Calculated properties

## a-InGaZnO4 at a low density of 5.53 g/cm³, Zn atom (bonded to 5 O at 1.90 to 2.18 Å), quenched, defect-free, sample ID 6
LAK on r²SCAN geometries results
remark: such values missed their lab check; a learned potential made the glass
quadrupole coupling C_Q of ⁶⁷Zn: -10.7 MHz